First-principles data

Within GW (G0W0 from HSE06), zinc blende AlN (3 GPa) is found to have a theoretical band gap of 5.4 eV. In the lab, AlN (zincblende, F-43m) at ambient pressure shows a band gap of 5.34 eV.